CdTe, $\mathrm{V_{Cd}}$–$\mathrm{I_{Te}}$, charge -1, atom: Te with 3 Cd at 2.77 to 2.79 Å, 2.5 Å from the defect; r2SCAN ΔSCF (remark: such values missed their lab check, which had only other elements); core-level Te 3d binding-energy shift (relative to the perfect crystal) -0.72 eV; initial-state part of the Te 3d shift (relative to the perfect crystal) -0.74 eV; final-state (screening) part of the Te 3d shift (relative to the perfect crystal) 0.02 eV